With r²SCAN+rVV10 on r²SCAN geometries, we obtain for cleavage through a sheet of Al on Si sites in the (111) plane of Si [Fd-3m] (1.95 Al per nm² or 1 per 4 primitive cells of the plane, neutral cell, cut between atomic planes 2.36 Å apart) (remark: not checked against measurements; may depend on the slab's thickness; less certain, as the guest may lift the face's reconstruction) a change in relaxed work of separation per Al atom (bulk-to-surface segregation energy, negative if embrittling) of -0.90 eV, a relative change in relaxed work of separation with respect to the pure crystal of -8.5 % and a relaxed work of separation W_sep (both surfaces combined) of 3.02 J/m2.